Calculated properties

r2SCAN on r2SCAN+rVV10 geometries gives a surface Rh atom (bonded to 9 Rh, and to Al of the adsorbate; level with the adsorbate-free surface's top heavy atom) beside intact adsorbed AlCl3 on bare Rh(111) (coverage 1.01 per nm²) (remark: at best metastable, as a reacted form is lower) a Bader charge of Rh (ground state) of -0.53 e and a Bader charge of Rh (with the core hole, counting its charge) of -0.56 e. ωB97M-V//ωB97X-D3(BJ) predicts that gaseous ZnMe2(SMe2) (name: (dimethyl sulfide)dimethylzinc) has a S 3p share of the orbital emptied by vertical ionization of 50 %, a C 2p share of the orbital emptied by vertical ionization of 32 %, a H 1s share of the orbital emptied by vertical ionization of 7 % and a root-mean-square radius of the orbital emptied by vertical ionization of 2.2 Å. optB88-vdW//rev-vdW-DF2 gives the reaction N2H4* → 2 NH2* on Mo(110) precovered with 10.7 F per nm² (1.12 nm² cell) (remark: the same calculation in rev-vdW-DF2 missed its lab check on clean surfaces' barriers; the layer has a lower arrangement that the search missed; any barrier to entering the layer is left out) an energy of the transition state relative to the gas-phase reactant of -1.49 eV. r²SCAN predicts that an O atom (bonded to 1 In and 2 Ga; 3.22 Å from the defect) at interstitial H (charge -1; as a hydroxyl; nearest metals Ga at 2.4 Å, Zn at 2.5 Å, Ga at 2.7 Å, In at 2.9 Å and Zn at 3.0 Å) in low-density amorphous structure of InGaZnO4 at 5.53 grams per cubic centimetre (remark: not checked against measurements; a learned potential made the glass; metals trap two of the electrons, and in HSE06 such forms are almost never as stable as charge +1; includes a lasting rearrangement of the glass; without the cell's charged background, about 0.2 eV higher per unit of positive charge; with the core hole its sign may differ) has an initial-state O 1s binding-energy shift (relative to its element's mean in the defect-free film) of 0.35 eV and an initial-state O 1s binding-energy shift (relative to the same atom without the defect) of 0.09 eV. r2SCAN-D4/SMD//B3LYP-D4 gives the aqueous cleavage of the In-O bond of In(OH)2(H2O)-OSn(OH)3 (a cluster model of an oxide of In, Ga, Zn or Sn, such as IGZO or ITO) by HF with H3O⁺ (3 further explicit waters, etchant at 1 mol/L, its parts already together, a path on which the metal first binds the new group) (remark: this method missed its lab check; the metal has fewer neighbors than in many solids, so may react far more easily than its film; the metal may hold too few waters; ωB97M-V's barriers on metals are below measured ones; forms with a further bridge, which can be much lower, were left out) a Gibbs energy barrier at 25 °C (largest rise from the reactants or any minimum reached first) of 50.6 kJ/mol and a log10 of the Eyring rate per bond in s⁻¹ (25 °C, 1 mol/L of preassociated etchant) of 3.9. r²SCAN gives LiNi2P2 in I4/mmm (r2SCAN structure) a mean Fermi velocity of 4.69 ×10⁵ m/s. PBE0-D3(BJ) on r2SCAN+rVV10 geometries gives one Cl2 molecule in phosphorus-doped oxide (PSG) with 1 P per 8 Si (Si32P4O74 cell) (at one cell's lowest site, centred 2.92 Å from the nearest atom of the undisturbed glass, closest contact Cl to O 2.89 Å) (remark: not checked against measurements; the glass is a bond-switching model) a solution energy (from the free gas, negative if bound) of -0.38 eV. ωB97M-V//r2SCAN+rVV10 predicts that the reaction La(CH3)3* → La vacancy + La(CH3)3(g) at a top La atom (originally bonded to 8 Cl) on LaCl3(10-10) (1.96 nm² cell) (remark: not checked against measurements) has a desorption energy of the etch product of 4.39 eV.